Computed values

Task: estimate the VASP (HSE06 on PBE+U geometries) result for a layer of Ga21In15N36 10 nm thick containing beryllium impurities.
Answer: level above the valence edge 0.8785 eV, log10 of the SRH lifetime -9.30 s and log10 of the internal quantum efficiency at 10 A/cm² -2.26 %